First-principles data

Formula; Symmetry; Case; Theory; Theoretical E_gap at the surface [eV]
rhombohedral Bi2GeSe4 (0001) surface; No. 166; Se-terminated, with Bi beneath; r2SCAN+rVV10; 0.66
triclinic Na4CoO4 (10-1) surface; No. 2; Na-terminated, with NaO beneath; r2SCAN+U; 1.95